Simulation summary

compound, symmetry, system, method, theoretical band gap [eV]
GaNbO4, F-43m, +0.75% uniaxial strain along [110], r²SCANh, 6.42